First-principles data

| compound | space group | case | functional | calculated band gap [eV] |
|---|---|---|---|---|
| Ba₂IrCu | R3m, no. 160 | at 2 GPa | PBEsol | 0.00 |